crystal; space group; method; V/N [Å³/atom]
LiSrCuO2; P2/c; r2SCAN; 13